## reaction Ru(C2H5)(Cp)* → Ru(C2H5)* + (Cp)* on Ru(10-15)
harmonic transition-state theory on r2SCAN+rVV10//rev-vdW-DF2 results
remark: the same calculation in rev-vdW-DF2 missed its lab check on barriers
log10 of the forward rate constant in s⁻¹ at 200 °C: 11.2
log10 of the forward rate constant in s⁻¹ at 300 °C: 11.5
log10 of the forward rate constant in s⁻¹ at 400 °C: 11.8
log10 of the backward rate constant in site⁻¹ s⁻¹ at 300 °C and unit coverages: 6.8

## reaction MoO2Cl2* + B* → MoO2Cl* + BCl* on the Mo(321) surface
harmonic transition-state theory on r2SCAN+rVV10//rev-vdW-DF2 results
remark: the same calculation in rev-vdW-DF2 missed its lab check on barriers; only an estimate, as no saddle converged
log10 of the forward rate constant in s⁻¹ at 200 °C, per site at unit coverages: -0.5
log10 of the forward rate constant in s⁻¹ at 300 °C, per site at unit coverages: 2.0
log10 of the forward rate constant in s⁻¹ at 400 °C, per site at unit coverages: 3.7
log10 of the backward rate constant in site⁻¹ s⁻¹ at 300 °C and unit coverages: 3.4

## CCN* dissociation into CN* and C* on Ir(111)
harmonic transition-state theory on optB88-vdW//rev-vdW-DF2 results
remark: the same calculation in rev-vdW-DF2 missed its lab check on barriers
log10 of the forward rate constant in s⁻¹ at 200 °C: -0.3
log10 of the forward rate constant in s⁻¹ at 300 °C: 2.0
log10 of the forward rate constant in s⁻¹ at 400 °C: 3.6
log10 of the backward rate constant in site⁻¹ s⁻¹ at 300 °C and unit coverages: 4.1

## the reaction Rh(CH2CHCH2)(CO)* → Rh(CH2CHCH2)* + CO* on Rh(211)
harmonic transition-state theory on r2SCAN+rVV10//rev-vdW-DF2 results
remark: the same calculation in rev-vdW-DF2 missed its lab check on barriers; the saddle is mainly another motion than the bond's breaking; the slab's lower magnetic state isn't used
log10 of the forward rate constant in s⁻¹ at 200 °C: 8.5
log10 of the forward rate constant in s⁻¹ at 300 °C: 9.2
log10 of the forward rate constant in s⁻¹ at 400 °C: 9.7
log10 of the backward rate constant in site⁻¹ s⁻¹ at 300 °C and unit coverages: 8.7